Calculated properties

MnAu5 (P-62m, No. 189); PET-OMat-S (machine-learned potential); K0: 126 GPa